First-principles data

| Compound | Case | Theory | Remark | Isotropic ¹¹B hyperfine coupling constant [MHz] | Dipolar hyperfine coupling T of ¹¹B (A∥ = a_iso + 2T) [MHz] |
|---|---|---|---|---|---|
| hexagonal BN | O_N–Si_B, at the measured lattice, charge -1, spin 1/2, about C1 symmetry, nucleus: B with 3 N at 1.43 to 1.46 Å, 2.98 Å from the atom with the most spin | r2SCAN on HSE06 geometries | this charge is never the stable one; in a test radical the isotropic part was over 25% off the all-electron value | 2.07 | 2.12 |